Calculations on VPt2S2Se4 in P-3m1 (spins alternating (0001) planes) with LDA yield a mean density of states in a window of roughly ±0.4 eV centred on E_F of 0.432 states/eV per atom and a maximum local spin moment of 1.404 μ_B.

With rMS-RPBEl, we obtain for CaAuIn in Pnma, orthorhombic a mean density of states in a window of roughly ±0.4 eV centred on E_F of 0.430 states/eV per atom.